Simulation summary

monoclinic Co$_2$Pt$_5$Ni$_5$ [C2/m], neutral nitrogen in an interstitial position (N$_\text{i}$), 36-atom supercell by r²SCAN+rVV10 => DOS near E$_F$ (about ±0.4 eV) 0.945 states/eV per atom, degree of spin polarisation around E$_F$ -56.25 %, maximum site-projected spin moment 2.172 μB
monoclinic Nb$_4$MnRuIr$_6$ [C2/m] by GGA-PBEsol (remark: doubtful: it relaxed to a cell whose proportions differ from the given one's by over 8%) => calculated band gap 0.0 eV
trigonal Nb$_2$WSe$_2$Te$_4$ [P3m1], neutral tungsten antisite on the tellurium site (W$_\text{Te}$) (site 4 of 4), 36-atom supercell by rVV10 => DOS near E$_F$ (about ±0.4 eV) 0.524 states/eV per atom
triclinic TiMo$_3$S$_6$Te$_2$ [P1], neutral tellurium self-interstitial (Te$_\text{i}$), supercell size: 24 atoms, reference: pure elements by HSE06+D3(BJ) (remark: doubtful: it includes the strain energy of another functional's geometry) => formation energy 2.1 eV